Simulation summary

Q: What does HSE06 give for a neutral arsenic-site vacancy (VAs) (site 3 of 4) in Al3PAs2 (space group Pm) (48-atom supercell)?
A: The average nearest-neighbor outward relaxation at the defect site is -0.216 Å and the largest host-atom relaxation distance is 0.375 Å.

Task: estimate the PET-OMAD-S (machine-learned potential) result for a (11-20) slab of BaPdGe2 (space group R-3m) (4.3-Å-thick slab).
Answer: specific surface energy 0.79 J/m^2

Task: estimate the PBEsol result for a neutral barium-site vacancy (VBa) in Ba2MgCu2 (space group P4/mbm) (40-atom cell, chemical potentials of the pure elements).
Answer: energy of formation 1.91 eV

Q: What does optB88-vdW give for palladium substituting for cadmium (PdCd) in CdSiP2 chalcopyrite (substituted fraction x = 1/10)?
A: The computed energy of the lowest unoccupied state relative to the highest occupied state is 0.458 eV.